At the DFT (r2SCAN) level, a (13-1) slab of monoclinic Cu1 Pd1 Pt1 [C2/m, monoclinic] shows a surface energy of 1.65 J/m².

At the DFT (r2SCAN) level, cubic F1 O1 Rh1 [P213, cubic] shows a formation energy of -1.24 eV per atom.

At the PBEsol barriers and modes in the five-frequency model level, cadmium in silver at +0.4 GPa and 550 °C (remark: positive pressure is hydrostatic tension) shows a log10 of the solute's D in cm²/s of -12.07.

According to hybrid DFT (HSE06), cubic elpasolite Cs2KYF6 has a calculated band gap of 8.76 eV.

At the G0W0 from r²SCAN level, calcite-type ScBO3 [R-3c] (start: r²SCAN) shows a least direct gap by G0W0 from r2SCAN of 7.61 eV and an excess of the least direct gap over the band gap by G0W0 from r2SCAN of 0.00 eV.

At the r²SCAN+rVV10 level, L21 MgNi2Sb shows a net magnetic moment of 0.00 μB per atom.

According to DFT (r2SCAN), monoclinic O5 S1 Si1 [C2/c, monoclinic] has a density of 3.30 g/cm³ and a cohesive energy of 5.00 eV/atom.

According to hybrid DFT (HSE06), hexagonal Cu1 H1 [P63mc, hexagonal] has a calculated least direct gap of 2.43 eV.

According to r²SCAN+rVV10, hexagonal Ac2 Ni12 Th5 [P6/mmm, hexagonal] has a formation energy of -0.32 eV per atom.

According to HSE06 without dispersion (on r²SCAN+D4's structures), B2S2O9 [C2] (scheme: MBD, parts: layers) has an exfoliation energy in HSE06 without a dispersion term of -3.3 meV/Å².

According to DFT (r2SCAN), the (11-23) surface of hR24-WB3 [R-3m] has a surface energy of 3.02 J/m².

According to PBEsol, AlN: AlN with 2 O added and 3 N removed, in charge state +2, structure f7d151 has an energy from the start of -0.43 eV.